In2Cr2O7 [Cc]
functional: DFT (r2SCAN)
density: 6.24 g/cm³
energy above competing phases: 81 meV/atom
cohesive energy: 4.83 eV/atom

YVCo3 [Pmmn]
functional: DFT (r2SCAN)
energy of formation: -0.10 eV/atom